Compound & Space group & Method & Result \\
\hline
Rb2CdZn2S4 & C2/m & r2SCAN+rVV10 & calculated electronic band gap 2.49 eV \\
YPd & Pnma & r2SCAN & real part of the dielectric function at 633 nm -3.1; ε$_{2}$ at 633 nm 14 \\
LaPd$_{2}$Ga$_{2}$ & P4/nmm & r2SCAN & Drude plasma frequency 4.39 eV; r.m.s. Fermi speed 4.70 ×10⁵ m/s; product of resistivity and mean free path 13.0 ×10⁻¹⁶ Ω m²; lowest Drude plasma frequency 2.85 eV; maximum Drude plasma frequency 4.99 eV; resistivity scaling figure of merit ρλ for the best axis 9.97 ×10⁻¹⁶ Ω m² \\
BaInSn$_{4}$ & Immm & r2SCAN & avg. Bader charge (Ba) 1.23 e; avg. Bader charge (In) 0.11 e; avg. Bader charge (Sn) -0.33 e \\
BaRhGe & P4/nmm & r2SCAN+rVV10 & electron spin polarisation at ε$_{F}$ -47 % \\
orthorhombic bismuth metasilicate & Cmc2$_{1}$ & r2SCAN & energy offset between the first and second valence bands 0.44 eV \\
Y$_{2}$PdAl & P4/mmm & r2SCAN & real part of the dielectric function at 633 nm -3.6; ε$_{2}$ at 633 nm 18 \\
YMnInTe$_{3}$ & P2$_{1}$/m & r2SCAN+rVV10 & number of electrons in occupied 4d states per Y atom 1.9; number of electrons in occupied 3d states per Mn atom 5.4; manganese 3d band centre (filled states only, valence band top at zero) -3.67 eV; number of electrons in occupied 5s states per In atom 1.9; indium 5s band centre (filled states only, valence band top at zero) -3.52 eV; number of electrons in occupied 5p states per In atom 1.1 \\